Calculated properties

Calculations on SrCa2N2 in P-3m1 with HSE yield an average volume per atom of 18.6 Å³/atom.